{"formula": "bare TiN(100) surface", "case": "inhibitor layer of isopropanol (bound by iPrOH → C3H7O* + ½ H2), A = 1.78 nm² per cell", "xc": "RPBE//r2SCAN+rVV10", "remark": "r2SCAN+rVV10 missed its lab check on layers' densities and losses; its electronic state is in doubt", "differential adsorption reaction energy per molecule, 3.4 → 3.9 molecules/nm² (negative = exothermic) [eV]": -0.63, "differential adsorption reaction energy per molecule, 3.9 → 4.5 molecules/nm² (negative = exothermic) [eV]": 0.56, "differential adsorption reaction energy per molecule, 4.5 → 5 molecules/nm² (negative = exothermic) [eV]": 1.41, "differential adsorption reaction energy per molecule, 5 → 5.6 molecules/nm² (negative = exothermic) [eV]": 2.57}
{"formula": "clean monoclinic HfO2(-111) slab", "case": "surface Hf atom (bonded to 6 O, and to N of the adsorbate; 0.9 Å below the adsorbate-free surface's top heavy atom; one of 3 alike) beside the adsorbed product of the step Hf(NMe2)4 → Hf(NMe2)3* + NMe2*, surface coverage 0.76 nm⁻²", "xc": "r2SCAN+rVV10", "remark": "the product may have lower forms", "min. Hf-O bond distance [Å]": 2.03, "maximum Hf–O bond length [Å]": 2.36, "r(Hf_surf–N_ads) [Å]": 2.32}